Simulation summary

1. indium gallium oxide (amorphous, 2 In per 1 Ga), O atom (neighbours Ga at 1.93 Å (which has 4 O), In at 2.11 Å (5 O), In at 2.23 Å (5 O), In at 2.31 Å (6 O); 2.26 Å from the defect) at an O vacancy holding one H (charge +1; as H on metal; the missing O was bonded to 4 In; nearest metals In at 2.1 Å, In at 2.1 Å, In at 2.4 Å, In at 2.5 Å and Ga at 3.4 Å): LAK on r2SCAN geometries (remark: such values missed their lab check; a learned potential made the glass) ¹⁷O quadrupole coupling C_Q (eQV_zz/h) 2.62 MHz, quadrupolar asymmetry 0.48